Simulation summary

Si(100)-(2×1) with H-Si-Si-H surface dimers (one H per dimer atom), reaction Si-H* + Ru(C6H6)(chd) → Si-Ru(chd)(C6H6·H)* (Ru(C6H6)(chd) = (benzene)(1,3-cyclohexadiene)ruthenium), 1.18 nm² cell, gas at 10 Pa by transition-state theory on optB88-vdW//r2SCAN+rVV10 (remark: r2SCAN+rVV10 missed its lab check on sticking probabilities; a higher saddle may lie on the way; a lower path may exist; an unconfirmed saddle; the product can fall back, so it assumes a further step that takes 1 s) -> log10 of the net turnover frequency in s⁻¹ at 150 °C, neglecting competing reactions -8.8, log10 of the net turnover frequency in s⁻¹ at 250 °C, neglecting competing reactions -10.0, log10 of the net turnover frequency in s⁻¹ at 350 °C, neglecting competing reactions -10.8, log10 of the net turnover frequency in s⁻¹ at 450 °C, neglecting competing reactions -11.4
MgAl₂O₄ (amorphous), reaction Mg-O + H2O → Mg-OH + H-O of one molecule with one Mg-O bond, at one 2.05 Å bond picked as typical, with the attacked Mg bonded to 5 O, and the leaving O to 3 Al and 1 Mg at angles of 96°, 111° and 114° to the bond by PBE0-D3(BJ) on r2SCAN+rVV10 geometries (remark: not checked against measurements; a learned potential made the glass; other bonds change too; the search is unsure in glasses with a metal) -> energy of the pre-reaction complex relative to the gas-phase molecule and the bare glass 0.68 eV
dissociation of Mo((CH₃)₃CN)2* into Mo((CH₃)₃CN)* and (CH₃)₃CN* on Mo(110) by r2SCAN+rVV10//rev-vdW-DF2 (remark: this method puts whole depositions too far uphill; a ligand is bound by another atom than usual; a bond is so stretched that an adsorbate may be little more than its pieces) -> energy change of the surface reaction, each species adsorbed on its own -0.29 eV
As1 Ga1 (space group F4̄3m), ordered alloy with P substituting for 1 of 8 As atoms, neutral Ga8As7P cell of symmetry F-43m by RPBE -> average cell edge a reduced to the host unit cell 5.773 angstrom